We ran transition-state theory on HSE06-D3(BJ)//r²SCAN+rVV10 on the reaction O-H* + ZnEt2 → O-ZnEt* + C2H6 (ZnEt2 = diethylzinc) at a full inhibitor layer of (dimethylamino)trimethylsilane (bound by SiMe3(NMe2) + H* → SiC3H9* + C2H7N; 2.5 per nm²), less one molecule per cell, on non-crystalline HfO2 with 6.7 surface OH groups per square nanometer (cell footprint 1.19 nm², gas pressure set to 10 Pa) (remark: not checked against measurements; one patch of a glass that a learned potential made; with estimated vibrations) and found that its Arrhenius activation energy of the reaction from the adsorbed state (250 °C) is 0.35 eV, its log10 of the rate constant of the reaction from the adsorbed state in s⁻¹ (250 °C) is 9.8, its log10 of the reverse rate constant in s⁻¹ (250 °C) is -0.8, its Arrhenius activation energy of desorption of the gaseous product (250 °C) is 0.30 eV, its log10 of the rate constant of desorption of the gaseous product in s⁻¹ (250 °C) is 11.7 and its log10 of the reaction probability per collision (250 °C) is 0.0.
When the reaction Mo(PhEt)2 → Mo(PhEt)* + PhEt (Mo(PhEt)2 = bis(ethylbenzene)molybdenum) on α-cristobalite SiO2(101) surface with 4.9 Cl atoms per nm² (cell footprint 1.63 nm², gas pressure set to 10 Pa) is calculated with transition-state theory on ωB97M-V//r²SCAN+rVV10 (remark: r2SCAN+rVV10 missed its lab check on sticking probabilities; a higher saddle may lie on the way; a lower path may exist; an upper limit), the Arrhenius activation energy of the reaction from the adsorbed state (250 °C) is 2.55 eV, the log10 of the rate constant of the reaction from the adsorbed state in s⁻¹ (250 °C) is -11.1 and the log10 of the reaction probability per collision (250 °C) is -22.9.
When the reaction [C2H5S]* + Ru(EtCp)2 → EtCp* + [C2H5S]Ru(EtCp) (Ru(EtCp)2 = bis(ethylcyclopentadienyl)ruthenium) at a full inhibitor layer of ethanethiol (bound by EtSH → C2H5S* + ½ H2; 5.0 per nm²), less one molecule per cell, on bare TiN(100) slab (cell footprint 1.78 nm², gas pressure set to 10 Pa) is calculated with transition-state theory on optB88-vdW//r²SCAN+rVV10 (remark: not checked against measurements; from a constrained structure, not a true saddle; with estimated vibrations), the Arrhenius activation energy of the reaction from the adsorbed state (250 °C) is 2.14 eV, the log10 of the rate constant of the reaction from the adsorbed state in s⁻¹ (250 °C) is -7.1 and the log10 of the reaction probability per collision (250 °C) is -25.2.
When the reaction Ru(CO)3(tmm·H)* + H2 → RuH(CO)3* + tmm·H2 on amorphous MoO3 with 4.1 OH per nm² (a model of molybdenum's native oxide), carrying the product of O-H* + Ru(tmm)(CO)3 → O-Ru(CO)3(tmm·H)* (cell footprint 1.46 nm², gas pressure set to 10 Pa) is calculated with transition-state theory on optB88-vdW//r²SCAN+rVV10 (remark: not checked against measurements; one patch of a glass that a learned potential made), the Arrhenius activation energy of the reaction from the adsorbed state (250 °C) is 1.35 eV, the log10 of the rate constant of the reaction from the adsorbed state in s⁻¹ (250 °C) is -2.7, the log10 of the reverse rate constant in s⁻¹ (250 °C) is -1.2, the Arrhenius activation energy of desorption of the gaseous product (250 °C) is 0.73 eV, the log10 of the rate constant of desorption of the gaseous product in s⁻¹ (250 °C) is 10.1 and the log10 of the reaction probability per collision (250 °C) is -14.0.
We ran transition-state theory on rev-vdW-DF2//r²SCAN+rVV10 on the reaction HfI4 → HfI3* + I* at a full inhibitor layer of pyridine (bound by pyridine → C5H4N* + ½ H2; 4.7 per nm²), less one molecule per cell, on bare W(110) (1.48 nm² cell, gas at 10 Pa) (remark: not checked against measurements; from a constrained structure, not a true saddle; the inhibitors move aside, over an unknown barrier; the rate leaves out the wait in a deeper state, so may be far too fast; the top may be a constrained point on the way into the layer; with estimated vibrations) and found that its Arrhenius activation energy of the reaction from the adsorbed state (250 °C) is 0.26 eV and its log10 of the rate constant of the reaction from the adsorbed state in s⁻¹ (250 °C) is 10.6.
We ran transition-state theory on r²SCAN+rVV10 on the reaction [C4H9S]* + MoO2Cl2 → Cl* + [C4H9S]MoO2Cl at a full inhibitor layer of butanethiol (bound by BuSH + OH* → C4H9S* + H2O; 5.8 per nm²) on hydroxylated hexagonal La2O3(0001), with 10.0 OH per nm² (1.20 nm² cell, gas at 10 Pa) (remark: not checked against measurements; from a constrained structure, not a true saddle; the constraint may raise the top; the slab has a lower form; the surface has many forms, and lower ones may exist; with estimated vibrations) and found that its Arrhenius activation energy of the reaction from the adsorbed state (400 °C) is 1.17 eV, its log10 of the prefactor of the reaction from the adsorbed state in s⁻¹ (400 °C) is 11.3, its log10 of the rate constant of the reaction from the adsorbed state in s⁻¹ (400 °C) is 2.5 and its log10 of the reaction probability per collision (400 °C) is -12.6.
When the reaction RuO4 → RuO3* + O* at a full inhibitor layer of 3-hexyne (bound by hexyne → C6H9* + ½ H2; 3.2 per nm²) on Ru (0001), bare (cell footprint 1.57 nm², gas pressure set to 10 Pa) is calculated with transition-state theory on rev-vdW-DF2//r²SCAN+rVV10 (remark: not checked against measurements; from a constrained structure, not a true saddle; its electronic state is in doubt; the adsorbed precursor is ionized, so this holds only at about one per cell; the top may be a constrained point on the way into the layer; with estimated vibrations), the Arrhenius activation energy of the reaction from the adsorbed state (250 °C) is 0.28 eV.
When the reaction Ru(dmbd)(CO)3 → Ru(dmbd)(CO)2* + CO (Ru(dmbd)(CO)3 = tricarbonyl(2,3-dimethylbutadiene)ruthenium) on β-Si3N4(0001) terminated with 6.0 Cl/nm² and 6.0 NH/nm² (cell footprint 1.50 nm², gas pressure set to 10 Pa) is calculated with transition-state theory on HSE06-D3(BJ)//r²SCAN+rVV10 (remark: r2SCAN+rVV10 missed its lab check on sticking probabilities), the Arrhenius activation energy of the reaction from the adsorbed state (250 °C) is 1.64 eV, the log10 of the rate constant of the reaction from the adsorbed state in s⁻¹ (250 °C) is -2.2, the log10 of the reverse rate constant in s⁻¹ (250 °C) is 10.3 and the log10 of the reaction probability per collision (250 °C) is -16.0.